First-principles data

Crystal & Space group & Case & Theory & Remark & Formation energy E_f [eV] \\
\hline
CrNiN2 & No. 122 & neutral Cr monovacancy, 32-atom cell, from the pure elements & GGA-PBEsol & - & 3.5 \\
ordered Cs2Rb0.5K0.5Sb & No. 187 & neutral Sb monovacancy (next to 8 Cs and 3 Rb), 32-atom cell, from the pure elements & LDA & doubtful: it includes the strain energy of another functional's geometry & 3.0 \\
CdHg6Te7 & No. 160 & neutral interstitial Hg, 42-atom cell, from the pure elements & LDA & doubtful: it includes the strain energy of another functional's geometry & 1.2 \\
BaCoS2O8 & No. 12 & neutral interstitial Co, 36-atom cell, from the pure elements & r2SCAN+rVV10 & doubtful: it includes the strain energy of another functional's geometry & 3.1 \\
Ba8Sr2Ca & No. 2 & neutral Ba monovacancy (next to 7 Ba and 1 Sr), 33-atom cell, from the pure elements & AM05 & doubtful: it includes the strain energy of another functional's geometry & 2.2 \\
Ga3AlN3As & Pm & neutral N vacancy (site 4 of 6), 32-atom cell, from the pure elements & GGA-PBEsol & doubtful & 2.2 \\
Zr4CuP & No. 124 & neutral P on the Cu site, 24-atom cell, from the pure elements & GGA-PBEsol & - & -3.4 \\
Sc4PtAu3 & No. 47 & neutral Sc monovacancy (next to 8 Au), 32-atom cell, from the pure elements & HSE & doubtful: it includes the strain energy of another functional's geometry & 2.1 \\
Pd4GeSe8 & No. 166 & neutral H interstitial defect, 26-atom cell, from the pure elements & GGA-PBEsol & - & 0.2 \\
Mg2Cd3HgS6 & No. 8 & neutral S monovacancy (next to 2 Cd, 1 Hg and 1 Mg), 36-atom cell, from the pure elements & GGA-PBEsol & - & 2.2 \\
Zr5Ti3N4 & Pmm2 & neutral N vacancy (site 3 of 4), 36-atom cell, from the pure elements & r2SCAN+D3(BJ) & - & 4.7 \\
VBr2 & No. 164 & neutral interstitial Br, 27-atom cell, V-rich & r2SCAN+D3(BJ) & not the ground state & 4.3 \\
YAg5 & No. 216 & neutral Y monovacancy, 24-atom cell, Ag-rich & HSE & doubtful: it includes the strain energy of another functional's geometry & 1.8 \\
Ba2SnTiO6 & No. 225 & neutral Sn on the Ti site, 40-atom cell, from the pure elements & AM05 & doubtful: it includes the strain energy of another functional's geometry & 4.8 \\
Ti6CoGa2 & P-62m & neutral Ti vacancy (14-fold site), 27-atom cell, from the pure elements & r²SCAN & - & 3.0 \\
ScGe2TaO8 & No. 82 & neutral Ge monovacancy (site 2 of 2), 24-atom cell, from the pure elements & HSE & - & 11.2 \\
In8P5Sb3 & Cm & neutral Li interstitial, 32-atom cell, from the pure elements & GGA-PBEsol & doubtful & -0.4 \\
Sc4BiSe2 & P21/m & neutral Bi vacancy, 28-atom cell, from the pure elements & PET-OMat-S (machine-learned potential) & - & 2.6 \\
YAu4Sn & No. 123 & neutral Sn monovacancy, 24-atom cell, from the pure elements & GGA-PBEsol & - & 1.3 \\
HfSn2SiO8 & I-4m2 & neutral Hf vacancy, 48-atom cell, from the pure elements & HSE & doubtful: it includes the strain energy of another functional's geometry & 19.6 \\
ordered IrGa0.2Al0.8 & No. 123 & neutral Ir monovacancy (site 1 of 3), 40-atom cell, from the pure elements & rMS-RPBEl & doubtful: it includes the strain energy of another functional's geometry & 1.6 \\
GaBP2 & No. 6 & neutral interstitial Ga, 24-atom cell, from the pure elements & PET-OMat-S (machine-learned potential) & - & 4.0 \\
Ti3AgCu4 & No. 25 & neutral Cu on the Ag site, 32-atom cell, from the pure elements & PET-MAD-S 1.6 (machine-learned potential) & - & -0.4 \\
SnSi3C & R3m & neutral Si vacancy (site 1 of 6), 40-atom cell, from the pure elements & GGA-PBEsol & - & 1.9 \\
Mg5Pt2 & No. 2 & neutral Mg monovacancy (next to 5 Mg and 3 Pt), 28-atom cell, Pt-rich & MACE-MPA-0 (machine-learned potential) & - & 0.4 \\
ordered HfSnS2.5Te1.5 & No. 8 & neutral Te monovacancy (4-fold site), 36-atom cell, from the pure elements & r²SCAN & - & 0.5 \\
Ti4Pt4GeSi3 & R3m & neutral Si vacancy (site 1 of 3), 36-atom cell, from the pure elements & HSE & doubtful: it includes the strain energy of another functional's geometry & 4.7 \\
Sr4Mg3 & P6/mmm & neutral O interstitial, 42-atom cell, Mg-rich & MACE-MPA-0 (machine-learned potential) & - & -5.6 \\
SrMg7Al5 & Cm & neutral Mg vacancy (next to 5 Al, 8 Mg and 1 Sr), 26-atom cell, from the pure elements & HSE & doubtful: it includes the strain energy of another functional's geometry & 0.9 \\
CuCo2Te4 & No. 141 & neutral Te on the Cu site, 28-atom cell, from the pure elements & GGA-PBEsol & - & 2.6 \\
LaPdMnGe2 & No. 119 & neutral Pd monovacancy, 25-atom cell, from the pure elements & r²SCAN & - & 2.1 \\
ordered Hf0.5Ti0.5Cr2 & No. 216 & neutral Hf on the Cr site, 24-atom cell, from the pure elements & HSE & doubtful: it includes the strain energy of another functional's geometry & 0.7 \\